crystal  case  theory  remark  energy of the molecule beside the bond before it reacts (relative to the free gas and the empty glass) [eV]
glassy SiO₂  reaction Si-O + HBr → Si-Br + H-O of one molecule with one Si-O bond, attack on Si bonded to 4 O, cleaving one typical 1.61 Å bond to O that bridges 2 Si at 158°  rev-vdW-DF2 on r2SCAN+rVV10 geometries  not checked against measurements; a learned potential made the glass  -0.24
organosilicate glass (SiCOH) with two methyl groups to three Si (modelled as Si27C18O45H54)  reaction Si-CH3 + H2O → Si-OH + CH4 of one molecule with one Si-CH3 bond, at one 1.84 Å bond picked as typical, with the attacked Si bonded to 3 O and 1 C, and the leaving C to 3 H and 1 Si at angles of 110°, 111° and 111° to the bond  PBE0-D3(BJ) on r2SCAN+rVV10 geometries  not checked against measurements; the glass is a bond-switching model  -0.36
amorphous Si₄₄N₆₂H₂₆ (a model of SiN:H at 20 at.% H concentration)  reaction Si-N + CH3OH → Si-OCH3 + H-N of one molecule with one Si-N bond, at one 1.79 Å bond picked for a low transition state and for a low product, with the attacked Si bonded to 1 H and 3 N, and the leaving N to 1 H and 2 Si at angles of 109° and 136° to the bond  r2SCAN+rVV10  not checked against measurements; the glass is a bond-switching model; includes a lasting rearrangement of the glass  0.10
Si₃₆N₂₂C₂₈H₅₄ model of a-SiCN:H at 39 at% H  reaction Si-H + CH3OH → Si-OCH3 + H2 of one molecule with one Si-H bond, local environment of one 1.5 Å bond selected for an energetically low transition state: target Si linked to 2 H, 1 N and 1 C, outgoing H to 1 Si  rev-vdW-DF2 on r2SCAN+rVV10 geometries  not checked against measurements; the glass is a bond-switching model  -0.57
a-SiC:H with 42 at.% H (modeled as Si₄₀C₄₄H₆₀)  reaction Si-CH3 + H2O → Si-OH + CH4 of one molecule with one Si-CH3 bond, for one 1.85 Å bond chosen for a low-energy transition state, attacked Si bonded to 4 C, leaving C bonded to 3 H and 1 Si at 105°, 111° and 116° to that bond  rev-vdW-DF2 on r2SCAN+rVV10 geometries  not checked against measurements; the glass is a bond-switching model  -0.43
OSG (SiCOH) with one methyl group per three Si atoms (modeled as Si₃₀C₁₀O₅₅H₃₀)  reaction Si-O + HCl → Si-Cl + H-O of one molecule with one Si-O bond, for one 1.65 Å Si–O bond selected for low transition-state energy, attacked Si coordinated by 3 O and 1 C, leaving O by 2 Si, Si–O–Si angle 122°  r2SCAN+rVV10  not checked against measurements; the glass is a bond-switching model  -0.40
glassy Si₂N₂O  reaction Si-N + H2O → Si-OH + H-N of one molecule with one Si-N bond, for cleavage of one 1.88 Å bond selected for a low transition-state energy, where the attacked Si has 4 N neighbors and the departing N has 3 Si neighbors, with angles of 89° and 156° to the bond at that N  rev-vdW-DF2 on r2SCAN+rVV10 geometries  not checked against measurements; a learned potential made the glass  0.15
phosphosilicate glass (P/Si molar ratio 0.125, simulated as Si₃₂P₄O₇₄)  reaction P-O + HF → P-F + H-O of one molecule with one P-O bond, single representative site, bond length 1.56 Å, bond angle 143° at the leaving O, nearest neighbors 4 O for the attacked P and 1 P and 1 Si for the leaving O  PBE0-D3(BJ) on r2SCAN+rVV10 geometries  not checked against measurements; the glass is a bond-switching model  -0.53
amorphous organosilicate dielectric (SiCOH) with a CH₂ bridge fraction of 0.25 (model composition Si₃₂C₁₆O₄₈H₃₂)  reaction Si-C + HCl → Si-Cl + H-C of one molecule with one Si-C bond, for one representative 1.84 Å Si–C bond, attacked Si coordinated by 3 O and 1 C, leaving C by 2 H and 2 Si, at 105°, 106° and 132° to the breaking bond  r2SCAN on r2SCAN+rVV10 geometries  not checked against measurements; the glass is a bond-switching model  -0.17
Si₂₈B₆P₄O₇₅ glass (a borophosphosilicate with Si, B and P in the atomic proportions 14:3:2)  reaction Si-O + NH3 → Si-NH2 + H-O of one molecule with one Si-O bond, attack on Si bonded to 4 O, cleaving one typical 1.64 Å bond to O that bridges 2 Si at 128°  rev-vdW-DF2 on r2SCAN+rVV10 geometries  not checked against measurements; the glass is a bond-switching model; other bonds change too  -0.98
7 at.% F-doped silica glass (SiOF) modeled as Si₃₆F₈O₆₈  reaction Si-F + NH3 → Si-NH2 + HF of one molecule with one Si-F bond, at one 1.58 Å bond picked for a low transition state, with the attacked Si bonded to F at 1.58, O at 1.60, O at 1.61 and O at 1.62 Å, and the leaving F to Si at 1.58 Å, the 1st of 2 such  r2SCAN on r2SCAN+rVV10 geometries  not checked against measurements; the glass is a bond-switching model  0.00
hydrogen-free a-SiOC containing 9 at.% carbon (Si₄₂C₁₀O₆₄ cell)  reaction Si-O + HF → Si-F + H-O of one molecule with one Si-O bond, for one 1.7 Å Si–O bond selected for low transition-state energy, attacked Si coordinated by 3 O and 1 C, leaving O by 2 Si, Si–O–Si angle 125°  r2SCAN+rVV10  not checked against measurements; the glass is a bond-switching model  -0.43